Computed values

Crystal  Symmetry  Method  Average volume per atom [Å^3/atom]
monoclinic Cs₂SiS₃  C2/m  HSE06 hybrid DFT  34.4